{"compound": "monoclinic Co5Ga", "space_group": "C2/m", "method": "G0W0 from r2SCAN", "lifetime of electrons at 2 eV by G0W0 [fs]": 2.6, "inelastic mean free path of electrons at 2 eV by G0W0 [nm]": 1.79, "inelastic mean free path of electrons at 5 eV by G0W0 [nm]": 1.4, "lifetime of holes at 2 eV by G0W0 [fs]": 3.8, "inelastic mean free path of holes at 2 eV by G0W0 [nm]": 0.6}
{"compound": "Pt2Mo-type MoNi2", "space_group": "Immm", "method": "G0W0 from r2SCAN", "lifetime of electrons at 2 eV by G0W0 [fs]": 5.8, "inelastic mean free path of electrons at 2 eV by G0W0 [nm]": 2.95, "inelastic mean free path of electrons at 5 eV by G0W0 [nm]": 1.7, "lifetime of holes at 2 eV by G0W0 [fs]": 4.4, "inelastic mean free path of holes at 2 eV by G0W0 [nm]": 0.9}
{"compound": "tetragonal Ti2As3Se", "space_group": "P4mm", "method": "G0W0 from r2SCAN", "lifetime of electrons at 2 eV by G0W0 [fs]": 3.5, "inelastic mean free path of electrons at 2 eV by G0W0 [nm]": 1.1, "inelastic mean free path of electrons at 5 eV by G0W0 [nm]": 1.6, "lifetime of holes at 2 eV by G0W0 [fs]": 11.7, "inelastic mean free path of holes at 2 eV by G0W0 [nm]": 3.9}
{"compound": "monoclinic In3Se2S2", "space_group": "C2/m", "method": "G0W0 from r2SCAN", "lifetime of electrons at 2 eV by G0W0 [fs]": 4.7, "inelastic mean free path of electrons at 2 eV by G0W0 [nm]": 2.2, "inelastic mean free path of electrons at 5 eV by G0W0 [nm]": 1.26, "lifetime of holes at 2 eV by G0W0 [fs]": 14.3, "inelastic mean free path of holes at 2 eV by G0W0 [nm]": 4.7}